Simulation summary

## ScVB4, (11-20) film, about 8 Å thick, with Y for the outermost Sc
GGA-PBEsol results
electronic DOS in a window of about ±0.2 eV centered on the Fermi energy: 0.308 states/eV per atom